Simulation summary

crystal & space group & system & functional & formation enthalpy [eV] \\
\hline
Mg3In2SnO8 & Cm & neutral Li interstitial, 28-atom cell, from the pure elements & MACE-MPA-0 (machine-learned potential) & -0.5 \\